cadmium antimonide (CdSb) (space group Pbca, No. 61) by HSE06 => computed electronic band gap 0.54 eV [experiment: band gap 0.45 eV (298 K)]
spinel zinc chromite by r2SCANh => computed electronic band gap 4.04 eV